1. C<sub>3</sub>Si [Pmma], +3% (001) biaxial strain: rSCAN computed lowest direct bandgap 0.911 eV